Computed values

Crystal & System & Method & Remark & Binding energy E_b of the iridium 4f7/2 level with respect to the Fermi energy after calibration to one experimental line [eV] & Iridium 4f7/2 core-electron binding energy shift (ΔCEBE) from the same level in the substrate [eV] \\
\hline
bare (111)-oriented iridium surface & surface Ir atom (bonded to 9 Ir, and to Ti of the adsorbate; level with the adsorbate-free surface's top heavy atom; one of 2 alike) beside reacted TiI4 (split into I2Ti (on Ir) and 2 × I (on Ir)), surface coverage 0.98 nm⁻² & PBEsol ΔSCF on r2SCAN+rVV10 geometries & its lab check passed, but had no case like this; other products may be lower & 60.48 & -0.33 \\